We ran rev-vdW-DF2 on Zr substituting for Ta (6-fold site) in Ta3C2 (R-3m) (1 in 21) and found that its density of states within about 0.4 eV of the Fermi level is 0.319 states/eV per atom.
When ordered Mg0.5Cd0.5Te (Pmc21) is calculated with HSE06, the calculated smallest direct gap is 2.358 eV.
When potassium at the strontium position (K_{Sr}) in Bi2SrO4 (C2/m) (1 in 4) is calculated with PET-OMat-S (machine-learned potential) (remark: doubtful: it includes the strain energy of another functional's geometry), the substitution energy is 4.6 eV.
When copper at the gold position (Cu_{Au}) in AuNb3 (P4/mmm) (1 in 8) is calculated with GGA-PBEsol, the density of states within about 0.4 eV of the Fermi level is 0.897 states/eV per atom.